DFT results

RPBE//rev-vdW-DF2 gives the surface reaction HI_ads + F_ads → HF_ads + I_ads on Rh(111) (remark: no saddle, as the path falls straight to the products; the top lies below the separated reactants or products) a proposed-path barrier height with the reactants adsorbed far apart as the zero of energy of -0.06 eV.

r2SCAN+rVV10//rev-vdW-DF2 gives the MoO2I2* + H* → MoO2I* + HI* step on the (110) surface of Mo (remark: the same calculation in rev-vdW-DF2 missed its lab check; no saddle, and the path may rise further) a proposed-path barrier height with the reactants adsorbed far apart as the zero of energy of 2.40 eV.